DFT results

DFT (PBEsol) predicts that TaWMoP3 (P-6) has an energy of formation of -0.76 eV/atom.
DFT (PBE) predicts that NbGaBi (Cc) has an energy of formation of 0.00 eV/atom.
DFT (PBE) gives ZrSiC2 (P3m1) an energy of formation of -0.07 eV/atom.
DFT (PBEsol) predicts that CdCr2SiO6 (P-3m1) has an energy of formation of -1.63 eV/atom.
DFT (PBE) predicts that NdFe6Ga6 (Immm) has an energy of formation of -0.28 eV/atom.
SevenNet-0 (machine-learned potential) predicts that MgZnHfSe4 (C2/m) has an energy of formation of -1.00 eV/atom.
DFT-LDA predicts that KAlHf2O6 (Amm2) has an energy of formation of -3.20 eV/atom.
r²SCAN+rVV10 gives Pb4Sb2S5Te2 (R-3m) an energy of formation of -0.52 eV/atom.
PET-OMAD-S (machine-learned potential) predicts that WAlN2 (P3m1) has an energy of formation of -0.77 eV/atom.
DFT (PBE) gives TlNaI2 (P4/mmm) an energy of formation of -1.02 eV/atom.
MACE-MPA-0 (machine-learned potential) predicts that rutile SnO2 (P42/mnm) (started as Pnnm) has an energy of formation of -1.82 eV/atom. In the lab, it shows a formation enthalpy of -580.7 kJ/mol (tetragonal, 298 K).
DFT (PBEsol) gives SrAl2HfO6 (Imm2) (remark: doubtful: it includes the strain energy of another functional's geometry) an energy of formation of -3.18 eV/atom.